Crystal & Symmetry & Case & Theory & Remark & W site-projected magnetic moment inside the PAW augmentation sphere, defect charge +2 [Bohr magnetons] & W site-projected magnetic moment inside the PAW augmentation sphere, defect charge -1 [Bohr magnetons] \\
\hline
MgZn3Se4 & No. 215 & W-on-Zn substitution, an ordered alloy & r²SCAN & the spin is unsure; this charge state isn't settled & 1.61 & 3.43 \\